First-principles data

Compound  Symmetry  Method  E_mix (ref. CsCl and RbCl, both Pm3̄m) [meV per atom]
Cs2RbCl3  P-3m1  PBE  6.085